With DFT-r2SCAN, we obtain for Fe₄La₈N₁₂P₃STi₄ [P4mm, no. 99] a volume per atom of 15 Å³ per atom.

Calculations on BiPtS₃ [P-1, no. 2] with r2SCAN+rVV10 yield a volume per atom of 24 Å³ per atom.